Simulation summary

bare Ta(110), F atom (in F4W; bonded to W, and to Ta of the surface; one of 3 alike) of reacted WF6 (split into F4W (on Ta) and 2 × F (on Ta)), coverage 0.81 per nm²
functional: RPBE ΔSCF on r2SCAN+rVV10 geometries
remark: not checked against measurements; other products may be lower
F 1s BE shift (after adding the work function of the surface without adsorbates, reference: F attached to W in WF6 vapor): -3.20 eV

Si(100)-(2×1) with every dimer capped by one OH and one H, the OH groups aligned on one side of the row, F atom (bonded to Si of the surface; one of 2 alike) of reacted SF4 (split into F2S (with no bond to the surface) and 2 × F (on Si)), adsorbed at an areal density of 0.85/nm²
functional: HSE06 ΔSCF on r2SCAN+rVV10 geometries
remark: not checked against measurements; the surface is metastable, as it has a lower form; other products may be lower
core-level F 1s binding-energy shift relative to F bonded to S in gaseous SF4, a mean over 4 such atoms: -3.66 eV

beta-Si3N4 (0001) (clean surface), F atom (bonded to C; F-C 1.30 Å; one of 2 alike) of intact adsorbed hexafluorobutadiene, adsorbed at an areal density of 0.67/nm²
functional: r2SCAN ΔSCF on r2SCAN+rVV10 geometries
remark: not checked against measurements; the surface is metastable, as it has a lower form; at best metastable, as a reacted form is lower; less sure, as electrons probably drifted into a level that the hole pulls down
E_B(F 1s) minus E_B of F bonded to C in gaseous C4F6 (F–C 1.31 Å): 0.22 eV
final-state (screening) part of the F 1s shift (relative to F bonded to C in gaseous C4F6, F-C 1.31 Å): -0.96 eV

Ge(100)-(2×1) with every dimer capped by one OH and one H, the OH groups aligned on one side of the row, F atom (in F2N; bonded to N; one of 2 alike) of reacted NF3 (split into F2N (on Ge) and F (on Ge)), adsorbed at an areal density of 0.78/nm²
functional: HSE06 ΔSCF on r2SCAN+rVV10 geometries
remark: not checked against measurements; other products may be lower; less sure, as electrons probably drifted into a level that the hole pulls down
F 1s BE shift (reference: F attached to N in NF3 vapor): -4.03 eV

m-O2Zr, complex formed by a fluorine interstitial defect and calcium incorporated on the zirconium sublattice, charge -3, atom: F with 2 Zr at 2.23 to 2.24 Å, 7 O at 2.38 to 2.75 Å and 1 Ca at 2.47 Å, part of the defect
functional: HSE06 ΔSCF on r2SCAN geometries
remark: such values missed their lab check, which had only other elements
F 1s XPS chemical shift vs. F on the O site (q = +1): -2.41 eV

adsorbate-free Pt(111), F atom (bonded to C; one of 6 alike) of intact adsorbed hexafluoroacetylacetone (enol), adsorbed at an areal density of 0.94/nm²
functional: RPBE ΔSCF on r2SCAN+rVV10 geometries
remark: not checked against measurements
core-level F 1s binding-energy shift (relative to F bonded to C in gaseous Hhfac, a mean over 6 such atoms, after adding the adsorbate-free surface's work function): -1.95 eV

adsorbate-free W(110), F atom (in F4W; bonded to W) of the adsorbed product of the step WF5* → WF4* + F* (earlier: WF6 dissociates at its bond to F), adsorbed at an areal density of 0.88/nm²
functional: r2SCAN ΔSCF on r2SCAN+rVV10 geometries
remark: not checked against measurements; the product may have lower forms
F 1s BE shift (after adding the work function of the surface without adsorbates, reference: F attached to W in WF6 vapor): -3.88 eV
F 1s BE shift, initial-state part (adsorbate-free surface WF added, reference: F bonded to W in gas-phase WF6): -1.00 eV
electronic relaxation part of the work-function-corrected fluorine 1s XPS shift vs. F attached to W in WF6 vapour (Φ of the adsorbate-free surface added): -2.88 eV

Si0.5Ge0.5(100)-2×1 with 1 ML of Cl (one on every dimer atom), F atom (bonded to Si of the surface) of reacted NF3 (split into FN (on Ge and Si), F (on Si) and F (on Ge)), adsorbed at an areal density of 0.82/nm²
functional: r2SCAN ΔSCF on r2SCAN+rVV10 geometries
remark: not checked against measurements; one random arrangement of the alloy; other products may be lower
F 1s BE shift (reference: F attached to N in NF3 vapor): -3.24 eV
initial-state component of the F 1s binding energy shift with respect to F bound to N in gaseous NF3: -0.71 eV
core-hole screening part of the F 1s CLS relative to F bonded to N in an isolated NF3 molecule: -2.53 eV

β-Ga2O3 (C2/m, monoclinic), complex formed by zinc incorporated on the gallium sublattice and fluorine incorporated on the oxygen sublattice, charge 0, on the O site with 3 Ga at 1.84 to 1.94 Å and the Ga site with 4 O at 1.84 to 1.87 Å, atom: F with 2 Ga at 2.06 Å, 1 Zn at 2.09 Å and 1 O at 2.57 Å, part of the defect
functional: r2SCAN ΔSCF
remark: such values missed their lab check, which had only other elements
F 1s XPS chemical shift vs. F on the O site (q = +1): -0.86 eV
initial-state contribution to the F 1s core-level shift relative to substitutional F on the O site in charge state +1: -0.86 eV
F 1s XPS shift due to final-state effects (referenced to fluorine substituting for oxygen in the +1 charge state): 0.00 eV

AlN(10-10) with one NH2 adsorbed at each top-layer Al site and one H at each top-layer N site, F atom (in F5W; bonded to W; accepting 2 H bonds from N; one of 4 alike) of reacted WF6 (split into F5H2NW (with NH2 from the slab, on N) and F (on Al)), adsorbed at an areal density of 1.08/nm²
functional: PBEsol ΔSCF on r2SCAN+rVV10 geometries
remark: not checked against measurements; other products may be lower
F 1s BE shift (reference: F attached to W in WF6 vapor): -4.17 eV

4H-SiC (P63mc), Sc on Si's site next to interstitial F, 4H polytype, charge 0, on the C site with 4 Si at 1.89 Å and the Si site with 4 C at 1.88 to 1.89 Å, atom: F with 1 C at 1.43 Å and 1 Sc at 1.87 Å, part of the defect
functional: HSE06 ΔSCF on r2SCAN geometries
remark: such values missed their lab check, which had only other elements
F 1s XPS chemical shift vs. F on the C site (q = +1): -0.54 eV

pristine (001) facet of C54-type TiSi2, F atom (bonded to C; one of 2 alike) of intact adsorbed CF3, adsorbed at an areal density of 0.64/nm²
functional: RPBE ΔSCF on r2SCAN+rVV10 geometries
remark: not checked against measurements; the thin slab distorts; the surface is metastable, as it has a lower form
F 1s BE shift (after adding the work function of the surface without adsorbates, reference: F attached to H in HF vapor): -2.73 eV

cubic CaF2 (Fm-3m, cubic), complex formed by a fluorine interstitial and yttrium incorporated on the calcium sublattice, charge 0, atom: F with 3 Ca at 2.26 to 2.41 Å, 1 Y at 2.28 Å and 1 F at 2.41 Å, 2.3 Å from the defect
functional: HSE06 ΔSCF on r2SCAN geometries
remark: such values missed their lab check, which had only other elements
F 1s core-level shift relative to the perfect crystal: 0.37 eV

(2×2)-O/Ru(0001) (0.25 ML, hcp hollow), F atom (bonded to C, and to Ru of the surface) of intact adsorbed CH2F2, adsorbed at an areal density of 0.99/nm²
functional: PBEsol ΔSCF on r2SCAN+rVV10 geometries
remark: not checked against measurements
F 1s BE shift (after adding the work function of the surface without adsorbates, reference: F attached to C in CH2F2 vapor): -1.72 eV

gaseous nitrogen trifluoride (NF3), F atom (bonded to N; one of 3 alike), free molecule
functional: all-electron r2SCAN ΔSCF on r2SCAN+rVV10 geometries
F 1s BE shift (reference: F attached to H in HF vapor): 0.48 eV

amorphous SiO2 surface with OH at an areal density of 4.1 nm⁻², F atom (bonded to Si of the surface) of adsorbed atomic F, adsorbed at an areal density of 0.69/nm²
functional: r2SCAN ΔSCF on r2SCAN+rVV10 geometries
remark: not checked against measurements; one small patch, and a learned potential made the glass; the surface is metastable, as it has a lower form; a bond of the surface opens
F 1s BE shift (reference: F attached to H in HF vapor): -1.31 eV
initial-state component of the F 1s binding energy shift with respect to F bound to H in gaseous HF: 0.82 eV
core-hole screening part of the F 1s CLS relative to F bonded to H in an isolated HF molecule: -2.13 eV

bare bixbyite Y2O3(111), F atom (in C5HF6O2; bonded to C, and to Y of the surface) of reacted hexafluoroacetylacetone (enol) (split into C5HF6O2 (on Y) and H (on O)), coverage 0.52 per nm²
functional: r2SCAN ΔSCF on r2SCAN+rVV10 geometries
remark: not checked against measurements; other products may be lower
F 1s chemical shift relative to F bonded to C in gas-phase Hhfac, mean over 3 alike atoms: -0.81 eV
initial-state part of the F 1s shift (relative to F bonded to C in gaseous Hhfac, a mean over 3 such atoms): 0.56 eV
final-state (screening) part of the F 1s shift (relative to F bonded to C in gaseous Hhfac, a mean over 3 such atoms): -1.37 eV

C-type O3Sc2, complex formed by zirconium incorporated on the scandium sublattice and fluorine incorporated on the oxygen sublattice, charge 0, on the Sc site with 6 O at 2.08 to 2.16 Å, atom: F with 3 Sc at 2.14 to 2.27 Å, 1 Zr at 2.64 Å and 4 O at 2.66 to 2.76 Å, part of the defect
functional: r2SCAN ΔSCF
remark: such values missed their lab check, which had only other elements
F 1s XPS chemical shift vs. F on the O site (q = +1): -0.68 eV
initial-state contribution to the F 1s core-level shift relative to substitutional F on the O site in charge state +1: -0.48 eV
F 1s XPS shift due to final-state effects (referenced to fluorine substituting for oxygen in the +1 charge state): -0.20 eV

alpha-quartz GeO2 (P3_121, trigonal), complex formed by an oxygen monovacancy and fluorine incorporated on the oxygen sublattice, charge -1, atom: F with 2 Ge at 2.05 to 2.07 Å and 2 O at 2.65 to 2.66 Å, part of the defect
functional: r2SCAN ΔSCF
remark: such values missed their lab check, which had only other elements
F 1s XPS chemical shift vs. F on the O site (q = +1): -4.35 eV
initial-state contribution to the F 1s core-level shift relative to substitutional F on the O site in charge state +1: -3.96 eV
F 1s XPS shift due to final-state effects (referenced to fluorine substituting for oxygen in the +1 charge state): -0.39 eV

OH-terminated bixbyite In2O3(111) with a bridging OH density of 3.4 nm⁻², F atom (in F5Mo; bonded to Mo; accepting an H bond from O; one of 4 alike) of reacted MoF6 (split into F5MoO (with O from the slab, on In) and F (on In)), adsorbed at an areal density of 0.56/nm²
functional: HSE06 ΔSCF on r2SCAN+rVV10 geometries
remark: not checked against measurements; other products may be lower; less sure, as electrons probably drifted into a level that the hole pulls down
F 1s BE shift (reference: F attached to Mo in MoF6 vapor): -3.22 eV

bare GaN(10-10), F atom (bonded to W, and to Ga of the surface; F-W 2.17 Å, F-surface Ga 1.92 Å) of intact adsorbed WF6, coverage 1.01 per nm²
functional: HSE06 ΔSCF on r2SCAN+rVV10 geometries
remark: not checked against measurements; partly dissociated, with a bond stretched by over 18%
F 1s BE shift (reference: F attached to W in WF6 vapor): -3.48 eV

wurtzite ZnO(10-10) fluorinated to 11.9 F/nm², F atom (bonded to 2 Zn of the surface) of reacted F2 (split into 2 × F (on Zn)), adsorbed at an areal density of 0.75/nm²
functional: PBEsol ΔSCF on r2SCAN+rVV10 geometries
remark: not checked against measurements; the surface is metastable, as it has a lower form; other products may be lower
F 1s BE shift (reference: F attached to F in F2 vapor): -5.63 eV

bare a-Al2O3, F atom (bonded to Al of the surface) of reacted WF6 (split into F5W (on Al and O) and F (on Al)), adsorbed at an areal density of 0.90/nm²
functional: HSE06 ΔSCF on r2SCAN+rVV10 geometries
remark: not checked against measurements; one small patch, and a learned potential made the glass; other products may be lower
F 1s BE shift (reference: F attached to W in WF6 vapor): -3.01 eV

HfO2(-111) (monoclinic, clean surface), F atom (in F4W; bonded to W, and to Hf of the surface; F-W 2.25 Å, F-surface Hf 2.06 Å) of the adsorbed product of the step WF5* → WF4* + F* (earlier: WF6 dissociates at its bond to F), adsorbed at an areal density of 0.76/nm²
functional: r2SCAN ΔSCF on r2SCAN+rVV10 geometries
remark: not checked against measurements; the product may have lower forms
F 1s BE shift (reference: F attached to W in WF6 vapor): -3.32 eV
initial-state component of the F 1s binding energy shift with respect to F bound to W in gaseous WF6: -2.17 eV
core-hole screening part of the F 1s CLS relative to F bonded to W in an isolated WF6 molecule: -1.15 eV

gaseous niobium pentafluoride (NbF5), F atom (bonded to Nb; F-Nb 1.84 Å; one of 3 alike), free molecule
functional: all-electron r2SCAN ΔSCF on r2SCAN+rVV10 geometries
remark: its lab check passed, but lacked some of these elements
F 1s BE shift (reference: F attached to H in HF vapor): -1.02 eV

bare cubic TaN(100), distorted, F atom (bonded to C; one of 6 alike) of intact adsorbed hexafluoroacetylacetone (enol), coverage 0.65 per nm²
functional: r2SCAN ΔSCF on r2SCAN+rVV10 geometries
remark: not checked against measurements; the thin slab distorts; the surface is metastable, as it has a lower form; the slab is probably too thin, so it may be 0.4 eV off
core-level F 1s binding-energy shift (relative to F bonded to C in gaseous Hhfac, a mean over 6 such atoms, after adding the adsorbate-free surface's work function): -2.78 eV
initial-state part of the F 1s shift (relative to F bonded to C in gaseous Hhfac, a mean over 6 such atoms, after adding the adsorbate-free surface's work function): -0.95 eV
final-state (screening) part of the F 1s shift (relative to F bonded to C in gaseous Hhfac, a mean over 6 such atoms, after adding the adsorbate-free surface's work function): -1.83 eV

bare anatase TiO2(101), F atom (bonded to Xe) of intact adsorbed XeF2, coverage 0.86 per nm²
functional: r2SCAN ΔSCF on r2SCAN+rVV10 geometries
remark: not checked against measurements; at best metastable, as a reacted form is lower; less sure, as electrons probably drifted into a level that the hole pulls down
F 1s BE shift (reference: F attached to Xe in XeF2 vapor): -0.40 eV
core-hole screening part of the F 1s CLS relative to F bonded to Xe in an isolated XeF2 molecule: -1.65 eV

adsorbate-free Al(111), F atom (bonded to Mo; F-Mo 1.86 Å; one of 2 alike) of intact adsorbed MoF6, adsorbed at an areal density of 0.91/nm²
functional: RPBE ΔSCF on r2SCAN+rVV10 geometries
remark: not checked against measurements; at best metastable, as a reacted form is lower; a charge-transfer final state, so the main line may lie higher
F 1s BE shift (after adding the work function of the surface without adsorbates, reference: F attached to Mo in MoF6 vapor): -5.22 eV

clean h-La2O3(0001) surface, F atom (bonded to C; one of 5 alike) of intact adsorbed hexafluoroacetylacetone (enol), adsorbed at an areal density of 0.83/nm²
functional: HSE06 ΔSCF on r2SCAN+rVV10 geometries
remark: not checked against measurements; a little less sure, as it converged slowly
core-level F 1s binding-energy shift (relative to F bonded to C in gaseous Hhfac, a weighted mean over 6 such atoms): -1.77 eV

amorphous InGaZnO4 with 6.9 OH per nm², F atom (in F4Mo; bonded to Mo, and to Ga of the surface) of the adsorbed product of the step O-H* + O-MoF5* → (O)2MoF4* + HF (earlier: MoF6 binds at O-H and loses F as HF), coverage 0.86 per nm²
functional: PBEsol ΔSCF on r2SCAN+rVV10 geometries
remark: not checked against measurements; one small patch, and a learned potential made the glass; the surface is metastable, as it has a lower form; the product may have lower forms
F 1s BE shift (reference: F attached to Mo in MoF6 vapor): -2.85 eV

molybdenite (MoS2) (P6_3/mmc, hexagonal), complex formed by oxygen incorporated on the sulfur sublattice and fluorine incorporated on the sulfur sublattice, 2H polytype, at the measured lattice, charge -1, atom: F with 2 Mo at 2.14 Å and 1 O at 2.55 Å, part of the defect
functional: PBEsol ΔSCF on r2SCAN geometries
remark: such values missed their lab check, which had only other elements
F 1s XPS chemical shift vs. F on the S site (q = -1): 0.38 eV

bare TiN(100), F atom (bonded to C, and to Ti of the surface) of intact adsorbed CF3, coverage 0.86 per nm²
functional: r2SCAN ΔSCF on r2SCAN+rVV10 geometries
remark: not checked against measurements
F 1s BE shift (after adding the work function of the surface without adsorbates, reference: F attached to H in HF vapor): -5.24 eV
F 1s BE shift, initial-state part (adsorbate-free surface WF added, reference: F bonded to H in gas-phase HF): -0.67 eV
electronic relaxation part of the work-function-corrected fluorine 1s XPS shift vs. F attached to H in HF vapour (Φ of the adsorbate-free surface added): -4.57 eV